DFT results

bare α-Al2O3(0001), surface Al atom (bonded to 3 O, and to Cl of the adsorbate; 0.5 Å above the adsorbate-free surface's top heavy atom; one of 2 alike) beside reacted SiCl2 (split into Si (on O) and 2 × Cl (on Al)), coverage 0.73 per nm²
functional: r²SCAN ΔSCF on r²SCAN+rVV10 geometries
remark: its lab check passed, but had no case like this; other products may be lower
ΔE_B(Al 2p3/2) relative to the substrate line: -0.33 eV
initial-state contribution to the Al 2p3/2 core-level shift relative to the substrate peak: -0.61 eV
final-state component of the Al 2p3/2 CLS (referenced to the substrate line): 0.28 eV